Calculated properties

Ag4Mg2ScLa (R-3m, #166) was studied in r2SCAN meta-GGA, where its mean Bader effective charge Q$_B$ of La equals 1.45 e, its mean Bader effective charge Q$_B$ of Sc equals 1.53 e, its mean Bader effective charge Q$_B$ of Mg equals 1.44 e and its mean Bader effective charge Q$_B$ of Ag equals -1.47 e.

C$_7$H$_9$ClN$_4$O$_2$ (P$\bar{1}$) was studied in r2SCAN+rVV10, where its mean Bader effective charge Q$_B$ of C equals 0.59 e, its mean Bader effective charge Q$_B$ of H equals 0.06 e, its mean Bader effective charge Q$_B$ of O equals -0.50 e, its mean Bader effective charge Q$_B$ of N equals -0.87 e and its mean Bader effective charge Q$_B$ of Cl equals -0.16 e.

CrSbSe$_4$ (C2/m) was studied in r2SCAN+rVV10, where its mean Bader effective charge Q$_B$ of Cr equals 1.25 e, its mean Bader effective charge Q$_B$ of Sb equals 1.23 e and its mean Bader effective charge Q$_B$ of Se equals -0.62 e.

Within r2SCAN+U, Mn2YO5 (Pbam, #55) is found to have a mean Bader effective charge Q$_B$ of Y of 2.28 e, a mean Bader effective charge Q$_B$ of Mn of 1.91 e and a mean Bader effective charge Q$_B$ of O of -1.22 e.

Within r2SCAN+rVV10, intermetallic K$_3$Na$_2$SnBi$_3$ (Ibca) is found to have a mean Bader effective charge Q$_B$ of K of 0.75 e, a mean Bader effective charge Q$_B$ of Na of 0.78 e, a mean Bader effective charge Q$_B$ of Sn of 0.03 e and a mean Bader effective charge Q$_B$ of Bi of -1.28 e.

the strontium magnesium silicide SrMgSi$_2$ (Pnma) was studied in r2SCAN meta-GGA, where its mean Bader effective charge Q$_B$ of Sr equals 1.35 e, its mean Bader effective charge Q$_B$ of Mg equals 1.51 e and its mean Bader effective charge Q$_B$ of Si equals -1.43 e.

NiNaP$_3$O$_9$ (R3) was studied in r2SCAN+U, where its mean Bader effective charge Q$_B$ of Na equals 0.93 e, its mean Bader effective charge Q$_B$ of Ni equals 1.44 e, its mean Bader effective charge Q$_B$ of P equals 3.87 e and its mean Bader effective charge Q$_B$ of O equals -1.55 e.

Within r2SCAN+rVV10, RbBaTaO4 (P21/m) is found to have a mean Bader effective charge Q$_B$ of Rb of 0.87 e, a mean Bader effective charge Q$_B$ of Ba of 1.61 e, a mean Bader effective charge Q$_B$ of Ta of 2.71 e and a mean Bader effective charge Q$_B$ of O of -1.30 e.